compound & symmetry & method & enthalpy of formation [eV/atom] \\
\hline
cubic Y$_2$CuTe$_4$ & Fd$\bar{3}$m & r²SCAN+rVV10 & -1.13 \\
TlSrCdBr5 & C2/c & r²SCAN+rVV10 & -1.47 \\
orthorhombic K$_2$TlNbO$_4$ & Fmm2 & r²SCAN & -2.12 \\
LiCdPuO5 & C2/c & r²SCAN+U & -2.01 \\
monoclinic C$_{13}$H$_{15}$NO$_4$S & P2$_1$ & r²SCAN+rVV10 & -0.26 \\
tetragonal La$_3$YAl$_4$ & P4/mmm & r²SCAN & -0.40 \\
monoclinic Rb$_3$BiPu$_2$O$_9$ & C2 & r²SCAN+U & -2.29 \\
monoclinic Zr$_3$RuGa$_3$ & C2/m & r²SCAN & -0.64 \\